{"compound": "Re3Pd5", "space_group": "Cmmm, no. 65", "method": "HSE06", "theoretical energy band gap [eV]": 0.00}
{"compound": "Hg6SSeTe4", "space_group": "P3m1, no. 156", "method": "PBE0", "remark": "doubtful: the run may have ended in a false, metastable or unconverged electronic or spin state", "theoretical energy band gap [eV]": 0.54}
{"compound": "K2CaTa2O7", "space_group": "I4/mmm, no. 139", "method": "HSE06", "theoretical energy band gap [eV]": 3.61}
{"compound": "HP1-SiS2", "system": "[010]–[100] shear strain: +2.4%", "method": "rev-vdW-DF2", "theoretical energy band gap [eV]": 2.86}
{"compound": "Cu4ScInAl2S4Se4", "space_group": "C2, no. 5", "system": "biaxially strained by -2% in the (100) plane", "method": "HSE06", "theoretical energy band gap [eV]": 2.03}
{"compound": "LaZnGeI", "space_group": "R-3m, no. 166", "method": "optB88-vdW", "theoretical energy band gap [eV]": 0.48}
{"compound": "TiMo3Se5Te3", "space_group": "Cm, no. 8", "system": "biaxially strained by +1.5% in the (100) plane", "method": "OFR2", "theoretical energy band gap [eV]": 0.00}
{"compound": "C16H14IN3S2", "space_group": "P1, no. 1", "system": "at a pressure of 6 GPa", "method": "TASK", "theoretical energy band gap [eV]": 2.83}
{"compound": "Pt4Ni", "space_group": "I4/mmm", "method": "HSE06", "theoretical energy band gap [eV]": 0.00}
{"compound": "Pt4NiAg", "space_group": "P4/mmm", "system": "no spin", "method": "LDA", "theoretical energy band gap [eV]": 0.00}
{"compound": "Ge3ZrO8", "space_group": "P-42m", "system": "on the lattice of Hf3ZrO8", "method": "HSE06", "theoretical energy band gap [eV]": 1.42}
{"compound": "Mg2V3O8", "space_group": "C2/m, no. 12", "method": "HSE06", "theoretical energy band gap [eV]": 1.90}